Simulation summary

RPBE predicts that Cl diffusion along the Σ5 (210)[001] symmetric tilt grain boundary in fcc Au (remark: the same calculation in r2SCAN missed its lab check) has a migration energy of the substitutional chlorine–gold vacancy complex along [001] of 0.46 eV.